Computed values

* gaseous TiH(iPr)3, name: hydridotriisopropyltitanium: G0W0@ωB97X-D3(BJ)//ωB97X-D3(BJ) (remark: not checked against measurements) binding energy of occupied level 13 (counted from the highest, with levels of like energy grouped) 22.2 eV, binding energy of occupied level 14 (counted from the highest, with levels of like energy grouped) 24.4 eV
* gaseous Zr(NHMe)(NMe2)3, name: tris(dimethylamido)(methylamido)zirconium: G0W0@ωB97X-D3(BJ)//ωB97X-D3(BJ) (remark: not checked against measurements) binding energy of occupied level 13 (counted from the highest, with levels of like energy grouped) 15.3 eV, binding energy of occupied level 14 (counted from the highest, with levels of like energy grouped) 15.4 eV, binding energy of occupied level 15 (counted from the highest, with levels of like energy grouped) 15.7 eV, binding energy of occupied level 16 (counted from the highest, with levels of like energy grouped) 19.5 eV, binding energy of occupied level 17 (counted from the highest, with levels of like energy grouped) 20.9 eV, binding energy of occupied level 18 (counted from the highest, with levels of like energy grouped) 22.6 eV
* gaseous Pt(CO)3(SMe2), name: tricarbonyl(dimethyl sulfide)platinum: G0W0@ωB97X-D3(BJ)//ωB97X-D3(BJ) (remark: not checked against measurements) binding energy of occupied level 13 (counted from the highest, with levels of like energy grouped) 16.0 eV, binding energy of occupied level 14 (counted from the highest, with levels of like energy grouped) 16.5 eV, binding energy of occupied level 15 (counted from the highest, with levels of like energy grouped) 18.7 eV, binding energy of occupied level 16 (counted from the highest, with levels of like energy grouped) 19.0 eV, binding energy of occupied level 17 (counted from the highest, with levels of like energy grouped) 20.4 eV, binding energy of occupied level 18 (counted from the highest, with levels of like energy grouped) 23.5 eV
* gaseous GeOCl, name: chlorooxogermanium: G0W0@ωB97X-D3(BJ)//ωB97X-D3(BJ) (remark: not checked against measurements) binding energy of occupied level 13 (counted from the highest, with levels of like energy grouped) 29.4 eV
* gaseous Fe(NO)2, name: dinitrosyliron: G0W0@ωB97X-D3(BJ)//ωB97X-D3(BJ) (remark: not checked against measurements; spin-contaminated) binding energy of occupied level 13 (counted from the highest, with levels of like energy grouped) 17.1 eV, binding energy of occupied level 14 (counted from the highest, with levels of like energy grouped) 17.8 eV, binding energy of occupied level 15 (counted from the highest, with levels of like energy grouped) 20.5 eV, binding energy of occupied level 16 (counted from the highest, with levels of like energy grouped) 21.4 eV, binding energy of occupied level 17 (counted from the highest, with levels of like energy grouped) 22.5 eV, binding energy of occupied level 18 (counted from the highest, with levels of like energy grouped) 23.1 eV
* gaseous Ru(allyl)Br(CO)3, name: (allyl)bromotricarbonylruthenium: G0W0@ωB97X-D3(BJ)//ωB97X-D3(BJ) (remark: not checked against measurements) binding energy of occupied level 13 (counted from the highest, with levels of like energy grouped) 19.2 eV, binding energy of occupied level 14 (counted from the highest, with levels of like energy grouped) 19.4 eV, binding energy of occupied level 15 (counted from the highest, with levels of like energy grouped) 19.5 eV, binding energy of occupied level 16 (counted from the highest, with levels of like energy grouped) 22.3 eV, binding energy of occupied level 17 (counted from the highest, with levels of like energy grouped) 22.4 eV, binding energy of occupied level 18 (counted from the highest, with levels of like energy grouped) 25.9 eV
* gaseous SnMeF2, name: difluoro(methyl)tin: G0W0@ωB97X-D3(BJ)//ωB97X-D3(BJ) (remark: not checked against measurements) binding energy of occupied level 13 (counted from the highest, with levels of like energy grouped) 34.9 eV
* gaseous Ru(C2Me2)(CO)4, name: (2-butyne)tetracarbonylruthenium: G0W0@ωB97X-D3(BJ)//ωB97X-D3(BJ) (remark: not checked against measurements) binding energy of occupied level 13 (counted from the highest, with levels of like energy grouped) 15.6 eV, binding energy of occupied level 14 (counted from the highest, with levels of like energy grouped) 16.2 eV, binding energy of occupied level 15 (counted from the highest, with levels of like energy grouped) 16.2 eV, binding energy of occupied level 16 (counted from the highest, with levels of like energy grouped) 16.5 eV, binding energy of occupied level 17 (counted from the highest, with levels of like energy grouped) 18.7 eV, binding energy of occupied level 18 (counted from the highest, with levels of like energy grouped) 19.1 eV